First-principles data

Crystal, Space group, System, Theory, Remark, Result
rock-salt lutetium monosulfide, "Fm-3m, no. 225", "Cl substituting for S (Cl_S), 25% Cl", hybrid DFT (HSE06), -, density of states N(E) averaged over approximately EF ± 0.4 eV 0.357 states/eV per atom
antiperovskite Co3SnC, -, "As substituting for Sn (As_Sn), 1 in 7", r2SCAN+rVV10, -, density of states N(E) averaged over approximately EF ± 0.4 eV 0.510 states/eV per atom; degree of spin polarisation around EF -35.41 %; net spin magnetic moment per cell 21.11 μB; highest spin moment of any atom 1.065 μB
WAl12, Im-3, "Pb substituting for Al, 1 in 24", DFT-PBEsol, -, density of states N(E) averaged over approximately EF ± 0.4 eV 0.314 states/eV per atom
Y3CuAl3Ge2, P31m, "neutral Al-on-Ge antisite, 27-atom cell", hybrid DFT (HSE06), -, density of states N(E) averaged over approximately EF ± 0.4 eV 0.336 states/eV per atom
Ca2Pt3InGa4, "C222, no. 21", "Zn substituting for Ga (Zn_Ga) (site 1 of 3), 1 in 12", HSE12s, -, density of states N(E) averaged over approximately EF ± 0.4 eV 0.373 states/eV per atom
CaSi2, I41/amd, "Ba substituting for Ca, 1 in 10", hybrid DFT (HSE06), -, density of states N(E) averaged over approximately EF ± 0.4 eV 0.241 states/eV per atom
TaNbN2, "P-62m, no. 189", "neutral vacancy on the N sublattice (V_N), 36-atom cell", DFT (r2SCAN), -, density of states N(E) averaged over approximately EF ± 0.4 eV 0.215 states/eV per atom
Mo2Ru3Ni3, P-6m2, "Ag substituting for Ru, 1 in 9", hybrid DFT (HSE06), -, density of states N(E) averaged over approximately EF ± 0.4 eV 0.528 states/eV per atom
TaW3S2Se6, P-6m2, "neutral Se-on-S antisite, 48-atom cell", HSE06+D3(BJ), -, density of states N(E) averaged over approximately EF ± 0.4 eV 0.144 states/eV per atom
Ti3AlGa, "Cm, no. 8", -, DFT (r2SCAN), -, density of states N(E) averaged over approximately EF ± 0.4 eV 0.634 states/eV per atom; degree of spin polarisation around EF -10.19 %; highest spin moment of any atom 0.573 μB
La2AgAl7, "P-4m2, no. 115", "neutral vacancy on the Al sublattice (V_Al) (site 3 of 5), 40-atom cell", BEEF-vdW, -, density of states N(E) averaged over approximately EF ± 0.4 eV 0.362 states/eV per atom
La6Al2O, "Fm-3m, no. 225", "neutral La-on-Al antisite defect (La_Al), 36-atom cell", DFT-PBEsol, -, density of states N(E) averaged over approximately EF ± 0.4 eV 1.208 states/eV per atom
AlB2-type yttrium diboride, "P6/mmm, no. 191", "Ta substituting for Y (Ta_Y), 1 in 8", DFT (r2SCAN), -, density of states N(E) averaged over approximately EF ± 0.4 eV 0.238 states/eV per atom
TaV5C6, "C2/m, no. 12", -, hybrid DFT (HSE06), -, density of states N(E) averaged over approximately EF ± 0.4 eV 0.409 states/eV per atom
Ti4FeCoIn2, "P-1, no. 2", -, DFT-PBEsol, -, density of states N(E) averaged over approximately EF ± 0.4 eV 0.880 states/eV per atom; alloy formation enthalpy from the C2/m parent compounds Ti2CoIn and Ti2FeIn 2.322 meV atom⁻¹
Hf4ZnN2S, P-6m2, -, r2SCAN+rVV10, -, density of states N(E) averaged over approximately EF ± 0.4 eV 0.283 states/eV per atom
Pd13Si2, "P-1, no. 2", "Ge substituting for Si (Ge_Si), 1 in 4", hybrid DFT (HSE06), -, density of states N(E) averaged over approximately EF ± 0.4 eV 0.471 states/eV per atom
NiRu7, "P-6m2, no. 187", -, DFT (r2SCAN), -, density of states N(E) averaged over approximately EF ± 0.4 eV 1.026 states/eV per atom; alloy formation energy referenced to the P63/mmc phases of ruthenium and nickel 66.97 meV atom⁻¹
Fe3CoPtNi3, "Fmmm, no. 69", -, DFT (LDA), -, density of states N(E) averaged over approximately EF ± 0.4 eV 1.085 states/eV per atom; degree of spin polarisation around EF -25.25 %; highest spin moment of any atom 2.589 μB
Ba2MgAu3Zn4, P-4m2, -, DFT-PBEsol, -, density of states N(E) averaged over approximately EF ± 0.4 eV 0.513 states/eV per atom
TaNb2MoGe8, "Pm, no. 6", -, hybrid DFT (HSE06), -, density of states N(E) averaged over approximately EF ± 0.4 eV 0.358 states/eV per atom
Cu2HgSnS2Te2, "Fmm2, no. 42", "Na substituting for Hg (Na_Hg), 1 in 4", DFT-PBEsol, -, density of states N(E) averaged over approximately EF ± 0.4 eV 0.311 states/eV per atom
Sc2Ir2O7, Fd-3m, "Bi substituting for Ir, 1 in 8", DFT-PBEsol, -, density of states N(E) averaged over approximately EF ± 0.4 eV 0.384 states/eV per atom
Hf4MnRh3, "P4/mmm, no. 123", -, BEEF-vdW, -, density of states N(E) averaged over approximately EF ± 0.4 eV 0.700 states/eV per atom
AuAg, "P-3m1, no. 164", "neutral interstitial He atom (He_i), 36-atom cell", SOGGA, doubtful, density of states N(E) averaged over approximately EF ± 0.4 eV 0.329 states/eV per atom
nickel polonide, "P6_3/mmc, no. 194", -, r2SCAN+rVV10, -, density of states N(E) averaged over approximately EF ± 0.4 eV 0.615 states/eV per atom
IrPdCuGa, F-43m, "neutral Pd vacancy, 32-atom cell", GAM, -, density of states N(E) averaged over approximately EF ± 0.4 eV 0.461 states/eV per atom
Pd3Ni3GeSi5, "P4mm, no. 99", "Fe substituting for Ni (Fe_Ni) (site 2 of 3), 1 in 12", DFT-PBEsol, -, density of states N(E) averaged over approximately EF ± 0.4 eV 0.267 states/eV per atom
L12 Ni3Ge, Pm-3m, "Sb substituting for Ni, 16.7% Sb", hybrid DFT (HSE06), -, density of states N(E) averaged over approximately EF ± 0.4 eV 0.397 states/eV per atom
Nb6Mo5Rh, "C2/m, no. 12", "neutral Rh-on-Mo antisite defect (Rh_Mo) (site 2 of 3), 24-atom cell", DFT-PBEsol, "doubtful: the average over energy may be far from the value at the Fermi level itself, and can even change the other way", density of states N(E) averaged over approximately EF ± 0.4 eV 0.607 states/eV per atom
MgNiSi, "Pnma, no. 62", "Co substituting for Ni (Co_Ni), 1 in 8", DFT (LDA), -, density of states N(E) averaged over approximately EF ± 0.4 eV 0.368 states/eV per atom
Y6Ge2SnSe3, "P-1, no. 2", "P substituting for Ge (P_Ge), 1 in 6", hybrid DFT (HSE06), -, density of states N(E) averaged over approximately EF ± 0.4 eV 0.152 states/eV per atom